Computed values

A15 OsMo₃ [Pm-3n] | r2SCAN | E_form: 0.0 eV/atom
BiBa₂Cl [R-3m], gap: own, wavelength: 2000, thickness: 500 | r2SCAN+rVV10 | computed energy of the absorption threshold above the fundamental gap: 0.16 eV | computed Kane energy at the minimum direct band gap: 0.72 eV | variation of the optical absorption onset with polarisation: 0.23 eV | α(2000 nm): 0.00 per μm | photovoltaic efficiency limit for an absorber thickness of 500 nm: 26.2 % | optical constant n at 2000 nm: 2.86